Simulation summary

reaction Al(N(CH3)2)3* + ZrCpCl3* → Al(N(CH3)2)3Cl* + ZrCpCl2* on Al-terminated D023-ZrAl3(110) by harmonic transition-state theory on r2SCAN+rVV10//rev-vdW-DF2 (remark: the same calculation in rev-vdW-DF2 missed its lab check on barriers) -> log10 of the site-normalized forward rate constant in s⁻¹ at unit coverages, 200 °C -0.6, log10 of the site-normalized forward rate constant in s⁻¹ at unit coverages, 300 °C 1.6, log10 of the site-normalized forward rate constant in s⁻¹ at unit coverages, 400 °C 3.2, base-10 logarithm of the per-site reverse rate constant in s⁻¹ at 300 °C and unit coverages 1.9
HBr* on tetragonal MoSi2(110) (Mo/Si termination) by rev-vdW-DF2 (remark: this method missed its lab check) -> adsorption energy (negative values indicate binding) -0.61 eV
unpassivated germanium (100) in the p(2×2) tilted-dimer structure, N atom (in C6H18HfN3; bonded to 2 C and Hf) of the adsorbed product of the step Hf(NMe2)3* → Hf(NMe2)2* + NMe2* (earlier: Hf(NMe2)4 dissociates at its bond to NMe2), adsorbed at a surface density of 0.78 × 10¹⁴ per cm² by r2SCAN+rVV10 (remark: the product may have lower forms) -> bond distance R(N–C) 1.45 Å, bond distance R(N–Hf) 2.00 Å, perpendicular height above the outermost heavy atom of the adsorbate-free substrate 2.1 Å
Si(100)-(2×1), with one OH and one H on each dimer, and every OH on the same side of the row, N atom (in a molecule with no bond to the surface; bonded to 3 C; accepting an H bond from O) of intact adsorbed NEt3, coverage 0.85 per nm² by r2SCAN ΔSCF on r2SCAN+rVV10 geometries (remark: not checked against measurements; the surface is metastable, as it has a lower form) -> core-level N 1s binding-energy shift (relative to N bonded to 3 C in gaseous NEt3) -0.06 eV, initial-state part of the N 1s shift (relative to N bonded to 3 C in gaseous NEt3) 1.24 eV, final-state (screening) part of the N 1s shift (relative to N bonded to 3 C in gaseous NEt3) -1.30 eV